DFT results

1. glassy LaAlO3, one H2 molecule, at one cell's bottleneck, in a ring of 2 Al, 4 La and 6 O atoms, centred 1.61 Å from the nearest atom of the undisturbed glass, closest contact H to O 1.61 Å, at the transition state: r2SCAN+rVV10 (remark: a learned potential made the glass; bonds of the glass change; for the intact gas, which may also react with the glass) net charge of the molecule from Bader analysis -0.06 e, intramolecular bond length 0.783 angstrom, Δr_max of the host atoms 0.63 angstrom, glass-network distortion energy ΔE_dist 0.80 eV
2. amorphous InGaZnO4, one N2 molecule, at one cell's lowest site, centred 1.2 Å from the nearest atom of the undisturbed glass, closest contact N to O 2.57 Å, at rest: r2SCAN+rVV10 (remark: a learned potential made the glass; bonds of the glass change) net charge of the molecule from Bader analysis -0.16 e, intramolecular bond length 1.119 angstrom, Δr_max of the host atoms 1.45 angstrom, glass-network distortion energy ΔE_dist 0.36 eV, host distortion energy retained after the gas is removed 0.06 eV
3. Si30B8O72 model of borosilicate glass with four B for every 15 Si, one HF molecule, at one cell's bottleneck, in a ring of 8 Si and 8 O atoms, centred 1.85 Å from the nearest atom of the undisturbed glass, closest contact H to O 1.63 Å, at the transition state: r2SCAN+rVV10 (remark: the glass is a bond-switching model) net charge of the molecule from Bader analysis -0.04 e, intramolecular bond length 0.954 angstrom, Δr_max of the host atoms 0.88 angstrom, glass-network distortion energy ΔE_dist 0.32 eV
4. amorphous Si44O66 cell representing SiOₓ at x = 1.5, one NH3 molecule, at the TS, bottleneck of one cell, d(center–nearest atom) = 2.77 Å in the unperturbed host, guest–host d_min = 2.32 Å for H···O: r2SCAN+rVV10 (remark: the glass is a bond-switching model; for the intact gas, which may also react with the glass; the gas only turns or shifts at the saddle; one of the path's saddles is unconfirmed, so the barrier may be too low) net charge of the molecule from Bader analysis 0.01 e, longest intramolecular bond length 1.017 angstrom, Δr_max of the host atoms 0.14 angstrom, glass-network distortion energy ΔE_dist 0.07 eV